Calculated properties

compound	symmetry	system	functional	remark	result
Mn2PAs	Pmn21	+3% biaxial strain in the (001) plane, other dimensions held	DFT (PBEsol)	doubtful	elastic strain energy 24.35 meV per atom
In5Sc3N8	No. 35	biaxially strained by -1.5% in the (010) plane	DFT (PBEsol)	-	elastic strain energy 4.949 meV per atom; average of the two in-plane principal stresses (tension taken as positive) -3.367 GPa
AlBN2	No. 156	+2.25% shear deformation between [1-100] and [11-20]	DFT (PBEsol)	-	elastic strain energy 1.724 meV per atom; shear stress σs 2.964 GPa
chalcopyrite CuBS2	-	(001)-plane biaxial strain: +1%, cell clamped out of plane	DFT-LDA	-	elastic strain energy 2.569 meV per atom; average of the two in-plane principal stresses (tension taken as positive) 2.977 GPa
HfTiO4	No. 12	uniaxial strain ∥ [010]: +3%, transverse dimensions constant	DFT (PBEsol)	doubtful	elastic strain energy 10.11 meV per atom
CSi9	Cm	-3.6% uniaxial strain along [001], other dimensions held	DFT (PBE)	-	elastic strain energy 16.83 meV per atom; uniaxial stress (tension positive) -8.386 GPa
inverse perovskite Ti3AlN	-	uniaxially strained by +2% along [110]	DFT (PBEsol)	doubtful	elastic strain energy 1.738 meV per atom
tetragonal ZrO2	-	uniaxial strain ∥ [110]: -2.25%, transverse dimensions constant	DFT (PBE)	-	elastic strain energy 8.322 meV per atom; uniaxial stress (tension positive) -10.25 GPa
Nb8AsP7	No. 5	+3% shear deformation between [100] and [010]	MACE-MPA-0 (machine-learned potential)	-	elastic strain energy 4.253 meV per atom; shear stress σs 2.888 GPa
HfZrS4	-	sheet, +3% biaxial strain in its plane	DFT (PBE)	-	elastic strain energy 19.62 meV per atom; average in-plane stress (tensile positive) 2.529 N/m
TaNbO5	No. 10	biaxially strained by -1.5% in the (100) plane	DFT (PBEsol)	-	elastic strain energy 2.560 meV per atom; average of the two in-plane principal stresses (tension taken as positive) -1.241 GPa
NaCoZr2F11	C2/m	-1% uniaxial strain along [010]	PET-OMat-S (machine-learned potential)	-	elastic strain energy 0.561 meV per atom; uniaxial stress (tension positive) -1.240 GPa